Calculated properties

## wurtzite aluminum nitride, Ti_i, optimal growth conditions for doping, Ti at -0.99 eV on a chemical-potential scale where the pure element is 0
r2SCAN with HSE06 band edges results
remark: a lower state may be missing; not checked against measurements
formation energy with Fermi level at valence band top (charge +2): 1.13 eV
formation energy with Fermi level at valence band top (charge +1): 4.87 eV
formation energy with Fermi level at valence band top (charge 0): 9.78 eV
formation energy with Fermi level at valence band top (charge -1): 15.48 eV
formation energy with Fermi level at valence band top (charge -2): 21.84 eV
formation energy with Fermi level in mid gap: 6.73 eV